Simulation summary

| formula | case | theory | remark | result |
|---|---|---|---|---|
| gaseous ZnH(SiMe3) | name: hydrido(trimethylsilyl)zinc | CCSD(T)//ωB97X-D3(BJ) | not checked against measurements | vertical ionization potential 8.63 eV; first adiabatic ionization energy 8.05 eV |
| gaseous HfCl2(NH3) | name: amminedichlorohafnium | B2GP-PLYP-D3(BJ)//ωB97X-D3(BJ) | not checked against measurements | vertical ionization potential 6.29 eV; first adiabatic ionization energy 5.71 eV |
| gaseous SiMe4 | name: tetramethylsilane | CCSD(T)//ωB97X-D3(BJ) | not checked against measurements | vertical ionization potential 10.64 eV; first adiabatic ionization energy 9.43 eV |
| gaseous SeMe | name: methylselenium | B2GP-PLYP-D3(BJ)//ωB97X-D3(BJ) | not checked against measurements | vertical ionization potential 8.83 eV; first adiabatic ionization energy 8.81 eV; electron affinity (vertical) 1.63 eV; adiabatic electron affinity E_ea 1.65 eV; vertical detachment energy of the anion 1.69 eV |
| gaseous AlBr3(C2H4) | name: tribromo(ethylene)aluminium | ωB97M-V//ωB97X-D3(BJ) | not checked against measurements | vertical ionization potential 10.31 eV; first adiabatic ionization energy 9.64 eV; electron affinity (vertical) 0.15 eV; adiabatic electron affinity E_ea 1.94 eV; vertical detachment energy of the anion 3.21 eV |
| gaseous GeF4(OMe2) | name: (dimethyl ether)tetrafluorogermanium | ωB97M-V//ωB97X-D3(BJ) | not checked against measurements | vertical ionization potential 11.72 eV; IP_ad (cation is a complex of weakly interacting fragments) 10.04 eV; adiabatic EA (anion relaxes to weakly associated fragments) 1.29 eV; vertical detachment energy (VDE) of the anion as a loosely bound fragment complex 3.96 eV |
| gaseous BF3(py) | name: trifluoro(pyridine)boron | ωB97M-V//ωB97X-D3(BJ) | not checked against measurements | vertical ionization potential 10.86 eV; IP_ad (cation is a complex of weakly interacting fragments) 9.99 eV; electron affinity (vertical) 0.49 eV; adiabatic electron affinity E_ea 0.94 eV; vertical detachment energy of the anion 1.20 eV |
| gaseous AlMe(NHMe) | name: methyl(methylamido)aluminium | PBE0-D3(BJ)//ωB97X-D3(BJ) | not checked against measurements | vertical ionization potential 7.25 eV; first adiabatic ionization energy 6.38 eV; electron affinity (vertical) 0.52 eV; adiabatic electron affinity E_ea 0.87 eV; vertical detachment energy of the anion 1.12 eV |
| gaseous GeH3(NHMe) | name: (methylamino)germane | PBE0-D3(BJ)//ωB97X-D3(BJ) | not checked against measurements | vertical ionization potential 8.77 eV; first adiabatic ionization energy 8.11 eV |
| gaseous ScI | name: scandium monoiodide | B2GP-PLYP-D3(BJ)//ωB97X-D3(BJ) | not checked against measurements; a ground state's spin is unsure | vertical ionization potential 6.41 eV; first adiabatic ionization energy 6.40 eV; adiabatic electron affinity E_ea 1.29 eV |
| gaseous Rh(OMe) | name: methoxorhodium | ωB97M-V//ωB97X-D3(BJ) | not checked against measurements | vertical ionization potential 7.97 eV; IP_ad (cation rearranges during geometry optimization) 7.02 eV |
| gaseous TiF4(OMe2) | name: (dimethyl ether)tetrafluorotitanium | PBE0-D3(BJ)//ωB97X-D3(BJ) | not checked against measurements | vertical ionization potential 11.29 eV; IP_ad (cation is a complex of weakly interacting fragments) 9.92 eV; electron affinity (vertical) 0.35 eV; adiabatic electron affinity E_ea 1.16 eV; vertical detachment energy of the anion 2.14 eV |